[DFT (PBE)] Sr2PbO4-type dicadmium stannate: E_form = -1.32 eV/atom